* NaO3PbRb [#15]: HSE calculated VBM–CBM gap 2.66 eV
* BaCaI4 [P2/c]: an estimate of Ce³⁺'s light (r2SCAN+U ΔSCF and a learned potential's force constants) estimated Stokes shift for trivalent cerium 0.10 eV, estimated FWHM of each of the two Ce³⁺ emission bands at 300 K 120 meV
* monoclinic sodium yttrium chloride: r2SCAN+rVV10 E_form -2.37 eV atom⁻¹
* Ta2Cr2C3 [R-3m]: r²SCAN E_form -0.39 eV atom⁻¹